DFT results

When orthorhombic FeVW₆Se₁₆ [Amm2, #38] is calculated with r2SCAN meta-GGA (remark: the magnetic order is undecided), the magnetic moment is 0.04 μ_B/atom.
When monoclinic KSc₂₁Zr₄As₂₀Te₁₀ [C2/m, #12] is calculated with r2SCAN meta-GGA, the magnetic moment is 0.00 μ_B/atom.
We ran HSE06 hybrid DFT on alpha-Tb₂S₃ (remark: 4f moments left out) and found that its magnetic moment is 0.00 μ_B/atom.
We ran r2SCAN meta-GGA on hexagonal OsB [P6̄m2, #187] and found that its magnetic moment is 0.00 μ_B/atom.
We ran r2SCAN meta-GGA on orthorhombic Pt₆SnBi [Cmcm, #63] and found that its magnetic moment is 0.00 μ_B/atom.
When orthorhombic IrSn₂Ge [Cmce, #64] is calculated with r2SCAN meta-GGA, the magnetic moment is 0.00 μ_B/atom.
When Al12O17 [Cm] is calculated with r2SCAN meta-GGA, the magnetic moment is 0.00 μ_B/atom.
When cubic NaSr₄B₃N₆ [Im3̄m, #229] is calculated with GGA-PBEsol, the magnetic moment is 0.00 μ_B/atom.